Computed values

## C dangling bond (backed by three Si) near the interface of nitrided SiO2 on 4H-SiC(11-20), 0.8 Å into the 4H-SiC from interface 2
hybrid DFT (HSE06) results
remark: one site in one model
net spin moment (charge state +1): 0.00 μB
length of the C atom's shortest bond, to Si (charge state +1): 1.865 Å
intrinsic atomic orbital (IAO) charge of the C atom (charge state +1): -0.61 e